Computed values

Compound; Space group; Method; Resistivity × MFP, worst axis [×10⁻¹⁶ Ω m²]
MnRu3; Imm2; r2SCAN meta-GGA; 15.1